{"formula": "rutile TiO2 supercell (8 formula units) containing 1 oxygen vacancy and 2 Al substituting for Ti", "case": "lowest-energy configuration found, (100) film under -2% biaxial strain, space group P1, ideal rutile axes, single domain, 0 K, constant strain", "xc": "r2SCAN+rVV10 with PBEsol's Born charges and ε∞", "remark": "this method missed its lab check; undoped rutile TiO2 comes out much too soft", "directionally averaged static relative permittivity ε_r": 37.9, "static out-of-plane permittivity": 31.5, "total (electronic + ionic) dielectric constant along a": 31.6, "total (electronic + ionic) dielectric constant along b": 28.4, "total (ionic + electronic) dielectric constant in the c direction": 53.8}
{"formula": "polar o-HfO2 with 6.25% of the cations replaced by Ce", "case": "film orientation (001), 0% biaxial strain, Hf30Ce2O64 simulation cell, one quasi-random structure", "xc": "DFT (LDA)", "remark": "not checked against measurements", "average low-frequency dielectric constant at constant strain": 22.4, "static dielectric constant perpendicular to the film plane at constant strain": 22.6, "ε_∞ (mean)": 5.34, "static relative permittivity ε_r along the long axis a at constant strain": 20.0, "ε_b at fixed strain (static)": 24.5, "low-frequency dielectric constant along [001], the polar axis, at constant strain": 22.6}
{"formula": "(111) MgO/BeO superlattice in the rock-salt structure", "case": "stress-free C2/m phase, 5/1 cation-plane repeat, pseudocubic a ≤ b ≤ c, monodomain, clamped (constant strain) at 0 K", "xc": "DFT (LDA)", "remark": "not checked against measurements; r2SCAN+rVV10 misses the rise in permittivity seen in real (Be,Mg)O films", "directionally averaged static relative permittivity ε_r": 9.45, "static dielectric constant perpendicular to the layers": 8.72, "total (electronic + ionic) dielectric constant along a": 8.88, "total (electronic + ionic) dielectric constant along b": 8.99, "total (ionic + electronic) dielectric constant in the c direction": 10.5}
{"formula": "8-formula-unit CaTiO3 perovskite supercell with 1 Ga substituted for Ti and 1 F for O", "case": "most favorable arrangement found, cell and ions relaxed, space group P1, pseudo-cubic axes with a ≤ b ≤ c, monodomain fixed-strain response at 0 K", "xc": "DFT (LDA)", "remark": "the same calculation in r2SCAN+rVV10 missed its lab check; functionals disagree on how polar it is; the cell is polar, so this may be a frozen ferroelectric's response; r2SCAN+rVV10 overestimates undoped CaTiO3's permittivity", "directionally averaged static relative permittivity ε_r": 135, "total (electronic + ionic) dielectric constant along a": 85.5, "total (electronic + ionic) dielectric constant along b": 118, "total (ionic + electronic) dielectric constant in the c direction": 201}
{"formula": "magnesium-doped HfO2 in the polar Pca2_1 phase, Mg on 6.25% of cation sites with compensating V_O on 3.12% of O sites", "case": "film orientation (001), +2% biaxial strain, Hf30Mg2O62 simulation cell, one quasi-random structure", "xc": "DFT (r2SCAN)", "remark": "not checked against measurements", "average low-frequency dielectric constant at constant strain": 23.5, "static dielectric constant perpendicular to the film plane at constant strain": 24.5, "ε_∞ (mean)": 4.55, "static relative permittivity ε_r along the long axis a at constant strain": 20.1, "ε_b at fixed strain (static)": 25.8, "low-frequency dielectric constant along [001], the polar axis, at constant strain": 24.5}
{"formula": "anatase-phase TiO2/HfO2 superlattice with (001) interfaces", "case": "3 and 1 cation planes in turn, stress-free, space group C2, the ideal anatase cell's axes a ≤ b, single domain at 0 K and fixed strain", "xc": "DFT (PBEsol)", "remark": "the same calculation in r2SCAN+rVV10 missed its lab check; functionals disagree on whether it's polar; the cell is polar, so this may be a frozen ferroelectric's response", "directionally averaged static relative permittivity ε_r": 52.9, "static dielectric constant perpendicular to the layers": 23.6, "total (electronic + ionic) dielectric constant along a": 67.5, "total (electronic + ionic) dielectric constant along b": 67.5, "total (ionic + electronic) dielectric constant in the c direction": 23.6}
{"formula": "t-phase HfO2 (P42/nmc) doped with 3.12% Nb (cation-site basis) and 1.56% N (anion-site basis)", "case": "fully relaxed, single Hf31NbO63N SQS", "xc": "r2SCAN+rVV10", "remark": "this method missed its lab check; functionals disagree widely", "average low-frequency dielectric constant at constant strain": 78.3, "minimum principal value of the static relative permittivity tensor at fixed strain": 17.2, "intermediate principal value of the clamped static dielectric tensor": 101.0, "maximum principal value of the clamped static dielectric tensor (constant strain)": 116.8}
{"formula": "polar o-ZrO2 with 12.5% of the cations replaced by Sn", "case": "fully relaxed, single Zr28Sn4O64 SQS", "xc": "r2SCAN+rVV10", "average low-frequency dielectric constant at constant strain": 25.2, "static relative permittivity ε_r along the long axis a at constant strain": 20.1, "ε_b at fixed strain (static)": 26.3, "low-frequency dielectric constant along [001], the polar axis, at constant strain": 29.2}
{"formula": "perovskite LaLuO3", "case": "(001) film at -2% biaxial strain, space group P21/m, pseudocubic axes a ≤ b, single domain at 0 K and fixed strain", "xc": "r2SCAN+rVV10 with PBEsol's Born charges and ε∞", "remark": "not checked against measurements", "directionally averaged static relative permittivity ε_r": 28.1, "static out-of-plane permittivity": 31.3, "total (electronic + ionic) dielectric constant along a": 23.0, "total (electronic + ionic) dielectric constant along b": 30.2, "total (ionic + electronic) dielectric constant in the c direction": 31.2}
{"formula": "P21/c HfO2 with 9.38% of the cations replaced by Mn, charge-balanced by O vacancies at 4.69% site concentration", "case": "fully relaxed, single Hf29Mn3O61 SQS", "xc": "DFT (PBEsol)", "average low-frequency dielectric constant at constant strain": 17.8, "minimum principal value of the static relative permittivity tensor at fixed strain": 15.6, "intermediate principal value of the clamped static dielectric tensor": 18.5, "maximum principal value of the clamped static dielectric tensor (constant strain)": 19.1}
{"formula": "monoclinic (P21/c) Hf0.5Zr0.5O2 with La on 12.5% and Ge on 6.25% of cation sites and compensating vacancies on 3.12% of O sites", "case": "fully relaxed, single Hf13Zr13La4Ge2O62 SQS", "xc": "DFT (r2SCAN)", "average low-frequency dielectric constant at constant strain": 20.7, "minimum principal value of the static relative permittivity tensor at fixed strain": 17.7, "intermediate principal value of the clamped static dielectric tensor": 21.8, "maximum principal value of the clamped static dielectric tensor (constant strain)": 22.6}
{"formula": "lanthanum-doped tetragonal HfO2 (space group P42/nmc) with La on 6.25% of its cation sites and compensating vacancies on 1.56% of its O sites", "case": "in-plane lattice fixed to the polar phase's (111) plane at -2% biaxial strain, most stable orientation of this phase, one Hf30La2O63 special quasirandom structure", "xc": "DFT (LDA)", "remark": "the same calculation in r2SCAN+rVV10 missed its lab check; the tetragonal cell is distorted, and is tetragonal only on average", "average low-frequency dielectric constant at constant strain": 32.2, "static relative permittivity perpendicular to the film plane, strain held fixed, 4-fold axis inclined about 55° to the normal": 41.8, "minimum principal value of the static relative permittivity tensor at fixed strain": 24.1, "intermediate principal value of the clamped static dielectric tensor": 25.2, "maximum principal value of the clamped static dielectric tensor (constant strain)": 47.3}
{"formula": "P21/c Hf0.5Zr0.5O2 with 3.12% of the cations replaced by Be, charge-balanced by O vacancies at 1.56% site concentration", "case": "in-plane lattice fixed to the polar phase's (001) plane at +2% biaxial strain, most stable orientation of this phase, one Zr16Hf15BeO63 special quasirandom structure", "xc": "DFT (r2SCAN)", "remark": "not checked against measurements", "average low-frequency dielectric constant at constant strain": 18.5, "strain-clamped static permittivity along the film normal, with both the long axis and the twofold axis in the plane of the film": 20.7, "ε_∞ (mean)": 4.62, "minimum principal value of the static relative permittivity tensor at fixed strain": 15.6, "intermediate principal value of the clamped static dielectric tensor": 19.1, "maximum principal value of the clamped static dielectric tensor (constant strain)": 20.7}
{"formula": "tetragonal (P42/nmc) HfO2 with La on 12.5% of the cation sites and W on 6.25% of the cation sites", "case": "stress-free, one quasi-random Hf26La4W2O64 cell", "xc": "DFT (PBEsol)", "remark": "the same calculation in r2SCAN+rVV10 missed its lab check; the tetragonal cell is distorted, and is tetragonal only on average", "average low-frequency dielectric constant at constant strain": 33.2, "minimum principal value of the static relative permittivity tensor at fixed strain": 24.0, "intermediate principal value of the clamped static dielectric tensor": 34.8, "maximum principal value of the clamped static dielectric tensor (constant strain)": 40.8}
{"formula": "tetragonal (P42/nmc) ZrO2 with Ce on 6.25% of the cation sites", "case": "clamped to the polar phase's (001) plane at -3% biaxial strain, in its own lowest orientation, one quasi-random Zr30Ce2O64 cell", "xc": "DFT (PBEsol)", "remark": "the same calculation in r2SCAN+rVV10 missed its lab check", "average low-frequency dielectric constant at constant strain": 40.5, "out-of-plane static permittivity at constant strain, with the four-fold axis perpendicular to the film": 20.4, "minimum principal value of the static relative permittivity tensor at fixed strain": 20.4, "intermediate principal value of the clamped static dielectric tensor": 45.1, "maximum principal value of the clamped static dielectric tensor (constant strain)": 56.0}
{"formula": "Ruddlesden-Popper phase Sr5Ti4O13", "case": "(001) film clamped to the lattice of SrRuO3, space group Cc, the ideal Ruddlesden-Popper cell's axes a ≤ b, single domain at 0 K and fixed strain", "xc": "DFT (PBEsol)", "remark": "the same calculation in r2SCAN+rVV10 missed its lab check; functionals disagree on whether it's polar; the cell is polar, so this may be a frozen ferroelectric's response; its symmetry isn't settled", "directionally averaged static relative permittivity ε_r": 264, "static out-of-plane permittivity": 48.3, "total (electronic + ionic) dielectric constant along a": 373, "total (electronic + ionic) dielectric constant along b": 373, "total (ionic + electronic) dielectric constant in the c direction": 48.3}